Simulation summary

compound, system, method, remark, result
CH₄ on an otherwise clean Ti(0001) surface, "molecular adsorption, coverage 0.84 nm⁻²", rev-vdW-DF2, the program warned about an electronic state, shortest bond from adsorbate C to surface Ti 2.62 Å
SiFCH₃/Ti₅Si₃(0001) with mixed Si/Ti termination, -, rev-vdW-DF2, the program warned about an electronic state, shortest C–Ti bond length between adsorbate and surface 2.63 Å; shortest H–Ti bond length between adsorbate and surface 2.13 Å; shortest Si–Ti bond length between adsorbate and surface 2.43 Å; shortest F–Ti bond length between adsorbate and surface 2.09 Å; length of the longest C-H bond within the adsorbed species 1.13 Å; carbon–silicon bond length in the adsorbate 1.91 Å
"benzaldehyde adsorbed on TiN(111), with a full layer of O in the places of the next N, and H on one O in three", "coverage 1.08 per nm², intact", r2SCAN+rVV10, an idealized termination; a bond of the surface opens, shortest bond from adsorbate C to surface Ti 2.06 Å; shortest bond from adsorbate O to surface Ti 1.87 Å; largest Δr(C–O) upon adsorption 0.172 Å; largest Δr(C–H) upon adsorption -0.019 Å
cyclo[CH2CH2CHCHCH] adsorbed on Si-terminated TiSi(210) (axes b < c < a), -, rev-vdW-DF2, -, shortest C–Ti bond length between adsorbate and surface 2.48 Å; shortest C–Si bond length between adsorbate and surface 2.02 Å; maximum C-C bond length within the adsorbate 1.54 Å
CH2CHCHC adsorbed on Al-terminated γ-TiAl(110), -, rev-vdW-DF2, -, shortest C–Ti bond length between adsorbate and surface 2.01 Å; shortest C–Al bond length between adsorbate and surface 2.09 Å; maximum C-C bond length within the adsorbate 1.47 Å; carbon–hydrogen bond length in the adsorbate 1.10 Å
C2H4 adsorbed on bare anatase TiO2(101), "coverage 0.86 per nm², intact", r2SCAN+rVV10, -, shortest bond from adsorbate C to surface Ti 2.87 Å; maximum change in C–C bond length upon adsorption 0.008 Å; largest Δr(C–H) upon adsorption 0.001 Å
Mo(CO)₆ on clean C54-TiSi₂(001), "molecular adsorption, coverage 0.64 nm⁻²", rev-vdW-DF2, "may include a relaxation of the slab itself; the thin slab distorts; the surface is metastable, as it has a lower form; at best metastable, as a reacted form is lower in r2SCAN+rVV10", shortest bond from adsorbate C to surface Ti 2.13 Å